dehydrated a-SiO$_{2}$ surface carrying free OH groups (1.4 per nm²) alongside strained, exposed Si atoms, C atom (in C2H5; bonded to 3 H and C) of reacted GaEt3 (split into C4H10Ga (on O) and C2H5 (on Si)), coverage 0.69 per nm²; r2SCAN+rVV10 (remark: one small patch, and a learned potential made the glass; the surface is metastable, as it has a lower form; other products may be lower); C-H bond distance 1.09 Å; d_C-C 1.53 Å; height above the topmost non-hydrogen atom of the adsorbate-free surface 1.1 Å